crystal	space group	theory	electronic contribution to the dielectric constant from r2SCAN	experimental value
YBiO4	P2/c	r2SCAN	5.54	-
CdZn2S3	Cc	r2SCAN	5.48	-
Se4Te	Cc, #9	r2SCAN	13.18	-
AlNOZn	Pna2_1, #33	r2SCAN	4.18	-
Ca2CdN2	I4/mmm, #139	r2SCAN	6.55	-
wurtzite magnesium telluride	P6_3mc, #186	r2SCAN	4.95	-
CdHgMg2S4	I-42m, #121	r2SCAN	5.01	-
AlFO3Sr2	P4/nmm, #129	r2SCAN	3.09	-
Ag2GeMgTe4	I-42m, #121	r2SCAN	10.27	-
ordered Mg0.8Cd0.2S	R3m, #160	r2SCAN	4.06	-
AlGa2N3	Cmc2_1, #36	r2SCAN	4.95	-
La2O5Re	I4/m, #87	r2SCAN	4.92	-
Li2ZnS2	P3m1	r2SCAN	4.74	-
AlCu2GaTe4	I-4, #82	r2SCAN	9.99	-
ordered MgTe0.5S0.5	R3m, #160	r2SCAN	4.50	-
CaSe	F-43m	r2SCAN	3.65	CaSe (rock-salt, Fm-3m): electronic permittivity 5.04
silver sulfide (Ag2S)	Cmcm, #63	r2SCAN	9.06	-
Ga2K2O7Sb2	P-3m1, #164	r2SCAN	3.11	-
Ba2SrTeO6	R-3	r2SCAN	3.63	-
Au2La4O9	Pbcn, #60	r2SCAN	4.83	-
Ba4F6O	P4_2/nmc, #137	r2SCAN	2.42	-
HgSeTeZn	R3m, #160	r2SCAN	11.18	-
Ba3Te2O9	P63/mmc	r2SCAN	3.61	-
Tm2Te4O11	C2/c	r2SCAN	4.40	-